{"compound": "In2Al3PAs4", "space_group": "#160", "system": "Ga_In defect (site 2 of 2), 1 in 8", "method": "revM11", "calculated max. energy gap near EF [eV]": 5.892, "calculated E_LUMO − E_HOMO [eV]": 5.892}
{"compound": "K4H3F", "space_group": "#221", "system": "S_F defect, 1 in 4", "method": "hybrid DFT (HSE06)", "remark": "doubtful: the run may have ended in a false, metastable or unconverged electronic or spin state", "calculated max. energy gap near EF [eV]": 4.145, "calculated E_LUMO − E_HOMO [eV]": 0.000, "largest on-site spin moment [Bohr magnetons]": 0.383}
{"compound": "Y8C3NSe4", "space_group": "#166", "method": "PET-MAD-S 1.6 (machine-learned potential)", "bulk modulus B0 [GPa]": 95}
{"compound": "Lu4Te3S2O2", "space_group": "#5", "method": "DFT (r2SCAN)", "remark": "doubtful: the k-mesh, or the interpolation on it, may be too coarse", "E_onset (α = 10 μm⁻¹) [eV]": 1.399, "R(589 nm) [%]": 22.92, "refractive index n (λ = 589 nm)": 2.597, "extinction coefficient k at 589 nm": 0.734}
{"compound": "BaAgAsTe3", "space_group": "P21/m", "system": "(110) surface, 7.8 Å film", "method": "rev-vdW-DF2", "remark": "doubtful: it includes the strain energy of another functional's geometry", "specific surface energy [J/m2]": 0.42}
{"compound": "Al2SSe2", "space_group": "Imm2", "system": "neutral S interstitial, 45-atom cell, from the pure elements", "method": "MS-B86bl", "remark": "doubtful: it includes the strain energy of another functional's geometry", "formation enthalpy [eV]": 1.19}
{"compound": "NbPtSi", "space_group": "Pnma", "system": "(110) surface, 6.6 Å film", "method": "DFT (PBEsol)", "remark": "doubtful: this method may have relaxed the cell to another structure than the given one", "specific surface energy [J/m2]": 2.49}
{"compound": "Ba3CaTe4", "space_group": "#65", "method": "hybrid DFT (HSE06)", "calculated max. energy gap near EF [eV]": 2.270, "calculated E_LUMO − E_HOMO [eV]": 2.270}
{"compound": "CdSnAsSb(11-20) surface", "space_group": "#160", "system": "8.9 Å film", "method": "r²SCAN+SOC", "remark": "doubtful: it includes the strain energy of another functional's geometry", "specific surface energy [J/m2]": 0.48}
{"compound": "LaYSbBi", "space_group": "R3m", "system": "Se substituting for Sb, 1 in 7", "method": "DFT (LDA)", "remark": "doubtful: it includes the strain energy of another functional's geometry", "substitution energy E_sub [eV]": -1.63}
{"compound": "ZrSnS4", "space_group": "#15", "method": "PET-OMat-S+D3(BJ) (machine-learned potential)", "min. optical phonon freq. at Γ (imag. as negative) [cm-1]": 47.64}
{"compound": "La7Bi3N2", "space_group": "I4/mmm", "system": "neutral Bi vacancy (12-fold site), 24-atom cell, from the pure elements", "method": "N12", "remark": "doubtful: it includes the strain energy of another functional's geometry", "formation enthalpy [eV]": 4.02}